Calculated properties

## gaseous PdO(OH), name: hydroxooxopalladium
binary-encounter-Bethe (BEB) theory on Hartree-Fock orbitals with an ωB97M-V threshold results
remark: not checked against measurements; its ionization threshold is unsure
total electron-impact ionization cross section at 12 eV: 0.179 Å²
total electron-impact ionization cross section at 15 eV: 0.723 Å²
total electron-impact ionization cross section at 20 eV: 2.14 Å²

## gaseous RuO3F, name: fluorotrioxoruthenium
binary-encounter-Bethe (BEB) theory on Hartree-Fock orbitals with an ωB97M-V threshold results
remark: not checked against measurements; its ionization threshold is unsure
total electron-impact ionization cross section at 12 eV: 0.0578 Å²
total electron-impact ionization cross section at 15 eV: 0.314 Å²
total electron-impact ionization cross section at 20 eV: 1.25 Å²

## gaseous ZnEt(CF3), name: ethyl(trifluoromethyl)zinc
binary-encounter-Bethe (BEB) theory on G0W0 levels//ωB97X-D3(BJ) results
remark: not checked against measurements
total electron-impact ionization cross section at 12 eV: 0.210 Å²
total electron-impact ionization cross section at 15 eV: 0.980 Å²
total electron-impact ionization cross section at 20 eV: 3.38 Å²
total electron-impact ionization cross section at 30 eV: 7.69 Å²
total electron-impact ionization cross section at 50 eV: 11.9 Å²
total electron-impact ionization cross section at 70 eV: 13.4 Å²

## gaseous AlOCl, name: chlorooxoaluminium
binary-encounter-Bethe (BEB) theory on G0W0 levels//ωB97X-D3(BJ) results
remark: not checked against measurements
total electron-impact ionization cross section at 12 eV: 0.334 Å²
total electron-impact ionization cross section at 15 eV: 1.25 Å²
total electron-impact ionization cross section at 20 eV: 3.14 Å²
total electron-impact ionization cross section at 30 eV: 5.60 Å²
total electron-impact ionization cross section at 50 eV: 7.58 Å²
total electron-impact ionization cross section at 70 eV: 7.96 Å²

## gaseous NbO(OH)(OiPr)2, name: hydroxodiisopropoxooxoniobium
binary-encounter-Bethe (BEB) theory on Hartree-Fock orbitals with an ωB97M-V threshold results
remark: not checked against measurements
total electron-impact ionization cross section at 12 eV: 0.183 Å²
total electron-impact ionization cross section at 15 eV: 1.47 Å²
total electron-impact ionization cross section at 20 eV: 6.36 Å²
total electron-impact ionization cross section at 30 eV: 14.4 Å²
total electron-impact ionization cross section at 50 eV: 21.9 Å²
total electron-impact ionization cross section at 70 eV: 24.3 Å²

## gaseous WH2F4, name: tetrafluorodihydridotungsten
binary-encounter-Bethe (BEB) theory on G0W0 levels//ωB97X-D3(BJ) results
remark: not checked against measurements
total electron-impact ionization cross section at 12 eV: 0.00122 Å²
total electron-impact ionization cross section at 15 eV: 0.196 Å²
total electron-impact ionization cross section at 20 eV: 1.73 Å²
total electron-impact ionization cross section at 30 eV: 4.82 Å²
total electron-impact ionization cross section at 50 eV: 7.91 Å²
total electron-impact ionization cross section at 70 eV: 9.18 Å²

## gaseous ZnEt(NCO), name: ethyl(isocyanato)zinc
binary-encounter-Bethe (BEB) theory on G0W0 levels//ωB97X-D3(BJ) results
remark: not checked against measurements
total electron-impact ionization cross section at 12 eV: 0.382 Å²
total electron-impact ionization cross section at 15 eV: 1.45 Å²
total electron-impact ionization cross section at 20 eV: 4.15 Å²
total electron-impact ionization cross section at 30 eV: 8.29 Å²
total electron-impact ionization cross section at 50 eV: 12.1 Å²
total electron-impact ionization cross section at 70 eV: 13.2 Å²

## gaseous Si(OH)(OEt)3, name: triethoxy(hydroxy)silane
binary-encounter-Bethe (BEB) theory on G0W0 levels//ωB97X-D3(BJ) results
remark: not checked against measurements
total electron-impact ionization cross section at 12 eV: 0.366 Å²
total electron-impact ionization cross section at 15 eV: 2.51 Å²
total electron-impact ionization cross section at 20 eV: 8.16 Å²
total electron-impact ionization cross section at 30 eV: 17.1 Å²
total electron-impact ionization cross section at 50 eV: 25.0 Å²
total electron-impact ionization cross section at 70 eV: 27.1 Å²

## gaseous SnH3Me, name: trihydrido(methyl)tin
binary-encounter-Bethe (BEB) theory on G0W0 levels//ωB97X-D3(BJ) results
remark: not checked against measurements
total electron-impact ionization cross section at 12 eV: 0.249 Å²
total electron-impact ionization cross section at 15 eV: 1.53 Å²
total electron-impact ionization cross section at 20 eV: 3.86 Å²
total electron-impact ionization cross section at 30 eV: 6.77 Å²
total electron-impact ionization cross section at 50 eV: 8.56 Å²
total electron-impact ionization cross section at 70 eV: 8.63 Å²

## gaseous OsO2F, name: fluorodioxoosmium
binary-encounter-Bethe (BEB) theory on G0W0 levels//ωB97X-D3(BJ) results
remark: not checked against measurements
total electron-impact ionization cross section at 12 eV: 0.159 Å²
total electron-impact ionization cross section at 15 eV: 0.672 Å²
total electron-impact ionization cross section at 20 eV: 2.31 Å²
total electron-impact ionization cross section at 30 eV: 5.01 Å²
total electron-impact ionization cross section at 50 eV: 7.64 Å²
total electron-impact ionization cross section at 70 eV: 8.56 Å²

## gaseous TiCl3(NH2), name: amidotrichlorotitanium
binary-encounter-Bethe (BEB) theory on G0W0 levels//ωB97X-D3(BJ) results
remark: not checked against measurements
total electron-impact ionization cross section at 12 eV: 0.176 Å²
total electron-impact ionization cross section at 15 eV: 2.33 Å²
total electron-impact ionization cross section at 20 eV: 6.33 Å²
total electron-impact ionization cross section at 30 eV: 11.5 Å²
total electron-impact ionization cross section at 50 eV: 15.6 Å²
total electron-impact ionization cross section at 70 eV: 16.4 Å²

## gaseous IrOCl3, name: trichlorooxoiridium
binary-encounter-Bethe (BEB) theory on G0W0 levels//ωB97X-D3(BJ) results
remark: not checked against measurements
total electron-impact ionization cross section at 12 eV: 0.354 Å²
total electron-impact ionization cross section at 15 eV: 2.12 Å²
total electron-impact ionization cross section at 20 eV: 6.05 Å²
total electron-impact ionization cross section at 30 eV: 11.4 Å²
total electron-impact ionization cross section at 50 eV: 15.8 Å²
total electron-impact ionization cross section at 70 eV: 16.8 Å²